Calculated properties

## the reaction IrO(chd)* → IrO* + chd* on Ir(100), chd: 1,3-cyclohexadiene
RPBE//rev-vdW-DF2 results
remark: this method puts whole depositions too far uphill
reaction energy with each species adsorbed separately: -1.31 eV

## the reaction RhCp(CO)2* + O* → Rh(cyclo[CCHCHCHCH])(CO)2* + OH* on Rh(100)
optB88-vdW//rev-vdW-DF2 results
remark: this method puts whole depositions too far uphill; an adsorbate's ring lies on the surface, and has nearly left its metal
reaction energy with each species adsorbed separately: -0.65 eV